Crystal; Space group; Case; Functional; Remark; Result
cubic ZrV2O7 (zirconium vanadate); Pa-3, cubic; Re replacing Zr, 1 in 4; r2SCAN+rVV10; doubtful; substitution energy E_sub 6.8 eV
tetragonal Ba6CaMg; I4/mmm, tetragonal; (100) surface plane, 6.4 Å film; HSE12s; doubtful: it includes the strain energy of another functional's geometry; surface energy 0.3 J m⁻²
tetragonal MgCdS2; P-4m2, tetragonal; (100) surface plane, 18.3 Å film; HSE06; -; "mean distance to the closest neighbouring atom 2.461 Å; distance between the top and bottom atomic planes of the slab 16.66 Å; minimum atomic pair distance r_min 2.371 Å"
RuIrCo4; Amm2; (010) surface, 3.9 Å film; LDA; -; net magnetization 1.2 Bohr magnetons per atom
UScS3; Cmcm; -; PBEsol; -; "density of states N(E) averaged over approximately E_F ± 0.4 eV 1.308 states/eV per atom; spin polarization near E_F 81.77 %; maximum local spin moment 2.027 Bohr magnetons"
rhombohedral PtCu3Al; R3m, rhombohedral; -; GAM; -; density of states N(E) averaged over approximately E_F ± 0.4 eV 0.390 states/eV per atom
rhombohedral Nb3Ru4In; R-3m, rhombohedral; -; r2SCAN; -; "cell length a 4.472 Å; length of lattice vector c 22.00 Å"
cubic NiBiSe; P213, cubic; (001) surface plane, 12.3 Å film; TM; -; calculated energy band gap 0.0 eV
monoclinic Mg6Pt5Ag; P2/m, monoclinic; (001) surface plane, 6.8 Å film; PET-OMAD-S (machine-learned potential); -; surface energy 1.2 J m⁻²
MnPbTeO6; P312; (11-20) surface, 7.7 Å film; PBEsol+DMFT; not the ground state; calculated energy band gap 0.9 eV
orthorhombic CaSiO3 (calcium metasilicate); Cmcm, orthorhombic; -; WC; -; electron band mass 0.67 m_0
tetragonal WPtNi; I4mm, tetragonal; (100) surface plane, 4.1 Å film; MACE-MPA-0 (machine-learned potential); -; surface energy 2.4 J m⁻²
MoSi2-type Cr2Al; -; Ir replacing Al, 1 in 9; HSE06; -; density of states N(E) averaged over approximately E_F ± 0.4 eV 0.494 states/eV per atom
tetragonal Sr5Ge3; I4/mcm, tetragonal; Sb replacing Ge (9-fold site), 1 in 12; rev-vdW-DF2; -; density of states N(E) averaged over approximately E_F ± 0.4 eV 0.444 states/eV per atom
tetragonal CaMgPt2Al; I-4m2, tetragonal; -; PET-OMat-S (machine-learned potential); -; E_f -0.9 eV atom⁻¹
tetragonal Mg2Au4AgZn; P4/mmm, tetragonal; neutral antisite Ag on the Au sublattice, 32-atom cell; HSE12s; -; density of states N(E) averaged over approximately E_F ± 0.4 eV 0.239 states/eV per atom